Simulation summary

Calculations on VFeO3 (R3) with WC yield a theoretical E_g of 0.00 eV. Calculations on Cs2SCl6 (Fm-3m) with PET-OMAD-S (machine-learned potential) (remark: without LO-TO splitting) yield a maximum zone-center phonon frequency (no LO-TO splitting) of 358 cm⁻¹. With r2SCAN, we obtain for In2AlAsSb2 (P3m1) (+1% (0001) biaxial strain) a frequency of the lowest Γ-point optical mode (negative values denote imaginary frequencies) of 26.01 cm⁻¹. With TASK, we obtain for LaBrI2 (Cmcm) (-3% (010) biaxial strain) a theoretical E_g of 3.21 eV. With HLE17, we obtain for barium hexafluoropalladate (Fm-3m) a theoretical E_g of 2.53 eV. With PBEsol, we obtain for Na2MgSnSe4 (I-4) an E_f of -0.86 eV/atom. With MS2, we obtain for KBeAs (P-6m2) a volume per atom of 22.5 A^3/atom. With r2SCAN, we obtain for Hg3Zn3SeTe5 (P3m1) a volume per atom of 31.0 A^3/atom. Calculations on LaLu3S4F4 (Imm2) with SevenNet-0 (machine-learned potential) yield an E_f of -2.90 eV/atom. Calculations on AgCa2Br5 (C2/c) with PBEsol yield a volume per atom of 26.6 A^3/atom. With PBEsol, we obtain for Al4SbAs3 (Pm-3m) a volume per atom of 19.4 A^3/atom. Calculations on FrKCl2 (R-3m) with LDA+SOC yield a theoretical E_g of 4.32 eV. Calculations on KCdSbI5Br (P1) with PBEsol yield a compression modulus of 10 GPa. With optB88-vdW, we obtain for Sn5GeSi3C (Cm) (at 1.5 GPa) a volume per atom of 25.4 A^3/atom. Calculations on In4Al2NSbAs4 (Pm) (+1.5% uniaxial strain along [100]) with PBE0-1/3 yield a strain energy of 1.587 meV per atom and a uniaxial tensile stress (negative in compression) of 1.333 GPa. Calculations on CoNi5 (P4/mmm) with HSEsol yield a DOS within ~0.2 eV of E_F of 0.403 states/eV per atom, a spin polarization near the Fermi level of -53.94 % and a maximum site-projected spin moment of 2.163 Bohr magnetons.